First-principles data

crystal & system & functional & remark & result \\
\hline
interstitial H near the interface of Al2O3 on GaN(0001) & 5.1 Å into the GaN from interface 2, the N face, (000-1), of GaN against Al2O3, bonded to 1 N at charge +1, bonded to 3 Ga at charge -1 & HSE06 hybrid DFT & one site in one model; a metastable level; this method missed its lab check & defect transition level (0/-1) above E_V of GaN 1.94 eV; energy from the 0/-1 defect transition level up to the GaN CBM 1.27 eV; thermodynamic charge-state transition energy (0/-1) measured from the valence band top of amorphous Al2O3 3.43 eV; conduction band minimum of amorphous Al2O3 minus the (0/-1) charge transition level 2.01 eV \\
O vacancy near the SiO2/GaN interface, polar faces of GaN & depth 4.1 Å in a-SiO2 from interface 2 with the N face (000-1) of GaN, site with 2 Si neighbours & TASK & one site in one model; the same calculation in HSE06 missed its lab check & defect transition level (+2/0) above E_V of GaN 0.74 eV \\
interstitial H at the interfaces of Si3N4 on both polar surfaces of GaN & in the amorphous Si3N4 layer adjoining the N face of GaN, (000-1), 0.9 Å away from interface 2, the +1 charge state binding to 1 N, the -1 state to 1 Si & HSE06 hybrid DFT & one site in one model; a metastable level; this method missed its lab check & defect transition level (0/-1) above E_V of GaN 1.26 eV; energy from the 0/-1 defect transition level up to the GaN CBM 1.95 eV; thermodynamic charge-state transition energy (0/-1) measured from the valence band top of amorphous Si3N4 0.95 eV; conduction band minimum of amorphous Si3N4 minus the (0/-1) charge transition level 3.49 eV \\
interstitial H near the pseudomorphic Al0.25Ga0.75N/GaN(0001) interface & 2.5 Å into the Al0.25Ga0.75N from interface 1, the Ga face, (0001), of GaN against Al0.25Ga0.75N, bonded to 1 Ga + 1 N at charge +1, bonded to 1 Al + 2 Ga at charge -1 & TASK & one site in one model; a metastable level in HSE06; the same calculation in HSE06 missed its lab check & defect transition level (0/-1) above E_V of GaN 1.41 eV \\